Computed values

Compound, Space group, Case, Theory, Remark, Result
β-Si3N4, P63/m, "Cr on Si's site, neutral, 2 unpaired electrons, 1e20 defects/cm³, 300 K, relaxation-time approximation", PBEsol (partly with r²SCAN force constants) + T-matrix and Boltzmann transport, the same calculation in r2SCAN missed its lab check; leaves out scattering by the defect's spin or reorientation; this method makes the pure crystal's conductivity far too high, 50% accumulation frequency of the lattice thermal conductivity 3.3 THz; phonon mean free path Λ corresponding to a normalized cumulative thermal conductivity of 50% 290 nm
Cr3Si-type Nb3Al, -, r2SCAN-relaxed structure, DFT (PBEsol), the lattice has imaginary phonons at 295 K in one or more functionals, ballistic conductance per unit area across the (001) plane 0.949 ×10¹⁵ S/m²; ballistic conductance per unit area across the (110) plane 0.996 ×10¹⁵ S/m²; ballistic conductance per unit area across the (111) plane 1.01 ×10¹⁵ S/m²
the reaction CH3C(CH3)O* + O* → CH3C(CH2)O* + OH* on Ru(0001), -, -, optB88-vdW//rev-vdW-DF2, not checked against measurements, reaction energy with each species adsorbed separately 0.21 eV
atomic Cl on AlN(0001) with OH on 75% and H2O on 25% of the top Al atoms, -, 1.00 adsorbates per nm², rev-vdW-DF2//r²SCAN+rVV10, "not checked against measurements; the slab has an unscreened polarization field; the surface is metastable, as it has a lower form; a bond of the surface opens", adsorption energy E_ads (negative = exothermic) -0.90 eV; E_ads (vs. ½ Cl2) 0.52 eV
aqueous cleavage of the Si-Si bond of SiH2(OH)-SiH2CH3 (a cluster model of carbon-doped silicon) by HF, -, "associative attack at 1 molar etchant, with 3 more water molecules included explicitly", ωB97M-V/SMD//B3LYP-D4, this method missed its lab check, gas-phase electronic contribution to ΔG‡ at 25 °C 84.2 kJ/mol; implicit solvation contribution to the free energy barrier at 25 °C -32.0 kJ/mol; zero-point energy contribution to the Gibbs free energy of activation at 25 °C 4.7 kJ/mol; thermal enthalpy contribution to the Gibbs free energy of activation at 25 °C 0.4 kJ/mol; −TΔ‡S (25 °C) 45.8 kJ/mol
zinc-blende InP, F-43m, H on P's site, DD-RSH-CAM, -, q_max (stable charge states) 2 e; lowest stable charge state 0.00 e
amorphous In-Ga-Zn oxide (In:Ga:Zn = 1:4:1), -, "O atom (neighbours Ga at 1.83 Å (which has 3 O), Ga at 1.86 Å (4 O), Zn at 1.99 Å (4 O); 2.99 Å from the defect) at an O vacancy (charge +1; the missing O was bonded to 3 Ga; nearest metals Ga at 1.8 Å, Ga at 2.4 Å, Ga at 2.8 Å, Ga at 2.9 Å and Ga at 3.1 Å)", LAK on r²SCAN geometries, a learned potential made the glass; this form is never the stable one in HSE06, atomic s spin population ρs in the PAW sphere 0.006 electrons; np↑ − np↓ within the atomic PAW sphere 0.059 electrons
post-reaction complex of the ligand exchange TiBr4 + AlH3 → TiHBr3 + AlH2Br in the gas phase, -, singlet state, r²SCAN-D4//ωB97X-D3(BJ), not checked against measurements, H − H(separated reactants) at 298 K -75.4 kJ/mol
"hydroxyl-terminated α-Al2O3(0001), 15.3 bridging OH per nm²", -, "reaction O-AlMe2* + O3 → O-AlMe(OOOMe)* (oxidant's insertion; following O-H* + AlMe3 → O-AlMe2* + CH4; the grafted Al is bonded to one O and one OH of the surface), 1.37 nm² slab cell", r²SCAN+rVV10, not checked against measurements; its electronic state is in doubt; the surface has already gained unpaired spins, ΔE_ads before reaction (negative if bound) -1.60 eV
non-crystalline In–Ga–Zn oxide with [In]:[Ga]:[Zn] = 10:1:1, -, "O atom (bonded to 4 In; 3.95 Å from the defect) at interstitial H (charge +1; as a hydroxyl; nearest metals Zn at 2.4 Å, In at 2.6 Å, Ga at 2.6 Å, In at 2.7 Å and In at 2.8 Å)", HSE06 on r²SCAN geometries, such values missed their lab check; a learned potential made the glass, oxygen-17 quadrupolar coupling C_Q 2.90 MHz
BaAg2, P6/mmm, r2SCAN-relaxed structure, PBEsol + Boltzmann transport with a constant mean free path, the same calculation in r2SCAN missed its lab check, apparent carrier conc. n_Hall at 295 K (from magnitude of avg. RH) 0.831 ×10²² cm⁻³; Hall mobility per nm of mean free path at 295 K 3.38 cm²/Vs
the reaction CH3CH(CH3)NC(CH3)O* + O* → CH3CH(CH2)NC(CH3)O* + OH* on Co(0001), -, -, harmonic transition-state theory on optB88-vdW//rev-vdW-DF2, the same calculation in rev-vdW-DF2 missed its lab check on barriers, "log10 of the forward rate constant in s⁻¹ at 200 °C, per site at unit coverages -2.3; log10 of the forward rate constant in s⁻¹ at 300 °C, per site at unit coverages 0.3; log10 of the forward rate constant in s⁻¹ at 400 °C, per site at unit coverages 2.2; log10 of the reverse rate coefficient in s⁻¹ per surface site at 300 °C, for unit coverages of the reacting species 4.0"
Zn-Hf co-doped wurtzite AlN with 16.7% Zn and 16.7% Hf on the cation sites, -, "(0001) film, biaxial strain ε = +2%, one quasi-random cation arrangement in an Al32Zn8Hf8N48 cell", r2SCAN meta-GGA, not checked against measurements, "open-circuit LA velocity along c, vL^D 7.27 km s⁻¹"
C2H6* → C2H5* + H* on the Si-terminated tetragonal MoSi2(112) surface, -, -, r²SCAN+rVV10//rev-vdW-DF2, not checked against measurements, reaction energy with each species adsorbed separately -0.94 eV
La in place of Hf at the 180° domain wall on (110) in polar orthorhombic (Pca21) Hf0.5Zr0.5O2, -, "with the tetragonal pattern reversed and the polar layers in register, cations ordered in planes that alternate along c, charge -1, defect at (0.5, 0.5, 0) of the non-polar parent's cell, one defect per 74 Å² of wall, wall moving with oxygen crossing the cation plane", r²SCAN on r²SCAN+rVV10 geometries, not checked against measurements; depends on the cell's width, "barrier to domain-wall motion in the defect-free reference, same wall area 0.262 eV"
"Si0.5Ge0.5(100)-(2×1), with one H on each dimer atom", -, "reaction Si-H* + GaMe3 → Si-GaMe2* + CH4 (ligand exchange on a hydrogen-ended surface), 1.22 nm² cell", r²SCAN+rVV10, one random arrangement of the alloy, difference in zero-point energy between the transition state and the adsorbed state -0.02 eV; zero-point energy correction to the transition-state energy relative to the separated reactants 0.02 eV; ZPE correction to the adsorption energy of the unreacted adsorbed state 0.04 eV; zero-point energy correction to the reaction energy from the separated reactants to the separated products 0.09 eV
TS for the homogeneous vapor-phase exchange of ligands that converts AlH(CH3)2 and SiH2I2 into Al(CH3)2I and SiH3I, -, singlet reaction channel, ωB97X-D3(BJ), -, Si···H separation in the nascent bond 1.62 Å; Mayer's bond order for the nascent silicon-hydrogen bond 0.54
hydrolytic cleavage of the silicon–carbon bond in Si(OH)3-CH(SiH3)2 (a molecular model for SiC or SiCO) by H3O⁺ in aqueous acid, -, dissociative route in 1 M etchant with 3 extra explicit solvent waters, ωB97M-V/SMD//B3LYP-D4, "this method missed its lab check; probably too high, as the hydronium must stay beside the bond", ΔEel(separated reactants → reactant complex) -40.6 kJ/mol; electronic energy of the first transition state relative to the separated reactants (H transfer) 111.0 kJ/mol; electronic energy of the first intermediate relative to the separated reactants (with the bond whole) 95.3 kJ/mol; electronic energy of the silicon–carbon bond cleavage transition state (TS2) referenced to the infinitely separated reactants 100.8 kJ/mol; electronic energy of the second intermediate relative to the separated reactants (with the bond broken and nothing in its place) 64.1 kJ/mol; E_elec(PC) rel. to isolated reactants -103.7 kJ/mol
GeSi3, P-4m2, "Er on Ge's site, an ordered alloy", DD-RSH-CAM, -, Er–Si nearest-neighbour bond length for charge +1 2.70 Å; off-center displacement of Er (charge state +1) 0.96 Å; Er–Si nearest-neighbour bond length for charge 0 2.74 Å; off-center displacement of Er (charge state 0) 0.86 Å; Er–Si nearest-neighbour bond length for charge -1 2.76 Å; off-center displacement of Er (charge state -1) 0.95 Å
Sc(Me-amd)2 adsorbed on Sc/Si-terminated ScSi(010) (axes c < a < b), -, "Me-amd: N,N'-dimethylacetamidinate", rev-vdW-DF2, the program warned about an electronic state, minimum adsorbate–surface Sc–Si distance 2.55 Å; nearest-neighbour distance from adsorbate Sc to surface Sc 3.25 Å; minimum adsorbate–surface N–Sc distance 2.22 Å; d_Sc–N of the adsorbed species 2.26 Å; maximum C-N bond length within the adsorbate 1.46 Å; maximum Sc-C bond length within the adsorbate 2.40 Å
"polar orthorhombic Hf0.5Zr0.5O2 whose cation sites are 6.25% Al and 3.12% Ge, with 1.56% of the O sites vacant to compensate", -, "zero stress, one Zr15Hf14Al2GeO63 special quasirandom structure (SQS)", HSE06 hybrid DFT, the polar phase is strongly distorted, "tr(ε^S)/3 (static, relative) 26.8; static dielectric constant along the long a axis at fixed strain 19.4; κ along b (static, fixed strain) 27.1; low-frequency dielectric constant along [001], the polar axis, at constant strain 33.9"
GaN(0001):H, -, "reaction H* + H* → H2(g) (recombinative desorption) at two neighbouring top atoms (B-H and Ga-H), H adatoms at 0.75 per surface atom, 1.05 nm² cell", r²SCAN+rVV10, this method missed its lab check on barriers, "forward reaction barrier, Ea,fwd 2.12 eV; barrier for the back reaction of the adsorbed products 0.40 eV"
tetragonal (P42/nmc) Hf0.5Zr0.5O2 with Cr on 6.25% of the cation sites and compensating vacancies on 1.56% of the O sites, -, "stress-free, one quasi-random Hf15Zr15Cr2O63 cell", r²SCAN+rVV10, "this method missed its lab check; the tetragonal cell is distorted, and is tetragonal only on average", "tr(ε^S)/3 (static, relative) 35.6; lowest principal static dielectric constant at constant strain 19.6; middle eigenvalue of the static dielectric tensor at fixed strain 38.7; largest principal static relative permittivity ε^S 48.4"
gaseous CH3OO, -, name: methylperoxyl radical, r²SCAN-D4//ωB97X-D3(BJ), not checked against measurements, vertical IP 10.36 eV; VEA 0.41 eV; vertical detachment energy (VDE) of the anion 1.23 eV
"Si(111), with one F on each top Si atom", -, "etch step (*Si)SiF3 + HCl(g) → *SiH + SiClF3(g) (HCl breaking the last Si-Si back bond; once the site has reacted with 2 F2), 1.15 nm² cell", RPBE//r²SCAN+rVV10, r2SCAN+rVV10 missed its lab check on barriers; a lower path may exist; an adsorbed atom starts beneath the surface; may include the relief of strain in an etched pit; other bonds change too, transition-state energy relative to the adsorbed products 3.18 eV
dissociation of adsorbed OSiO into adsorbed SiO and O on Rh(211), -, -, rev-vdW-DF2, not checked against measurements, reaction energy with each species adsorbed separately 0.27 eV
single Mo adatom on the Cu(100) surface whose outermost layer is one-quarter Ga, -, -, r²SCAN+rVV10, "not checked against measurements; the adatom is metastable, as it's lower once it enters or rearranges the surface; the added element's arrangement is assumed", hopping barrier along the easiest diffusion direction 0.469 eV; Ea for exchange with a surface atom 0.609 eV
Si adatom on Ni/Si-terminated fluorite NiSi2(331), -, "non-reconstructed surface, lowest-γ termination", r²SCAN + transition-state theory with r²SCAN vibrations, this method missed its lab check on pure metals' adatoms; this ideal face wouldn't be stable in equilibrium, log10 of the defect diffusion coefficient in cm²/s at 300 °C perpendicular to [-110] -8.5
the gas-phase ion-pair formation e⁻ + Si(NH2)(NMe2) → Si(NH2)⁺ + NMe2⁻ + e⁻, -, -, PBE0-D3(BJ)//ωB97X-D3(BJ), not checked against measurements, thermochemical threshold Eth(0 K) 10.15 eV
"O-deficient, Gd-doped monoclinic Hf0.5Zr0.5O2 (P21/c), 6.25% of cation sites holding Gd and 1.56% of O sites empty for charge neutrality", -, "zero stress, one Hf15Zr15Gd2O63 special quasirandom structure (SQS)", r2SCAN meta-GGA, -, "tr(ε^S)/3 (static, relative) 18.7; lowest principal static dielectric constant at constant strain 15.9; middle eigenvalue of the static dielectric tensor at fixed strain 19.3; largest principal static relative permittivity ε^S 20.9"
HfCl4 adsorbed on bare GaSb(110), -, "coverage 0.63 per nm², intact", RPBE-D3//r²SCAN+rVV10, the same calculation in r2SCAN+rVV10 missed its lab check, adsorption energy E_ads (negative = exothermic) -0.84 eV
Ni vacancy on Ni/Si-terminated δ-Ni2Si(101), -, "non-reconstructed surface, lowest-γ termination", PBEsol + transition-state theory with r²SCAN vibrations, the same calculation in r2SCAN missed its lab check on pure metals' adatoms, "log10 of the defect diffusion coefficient in cm²/s at 300 °C perpendicular to [010] -15.0; log10(δD_s / cm³ s⁻¹) at 100 °C across [010], stoichiometric crystal -36.8; log10(δD_s / cm³ s⁻¹) at 300 °C across [010], stoichiometric crystal -26.8; log10(δD_s / cm³ s⁻¹) at 400 °C across [010], stoichiometric crystal -24.0"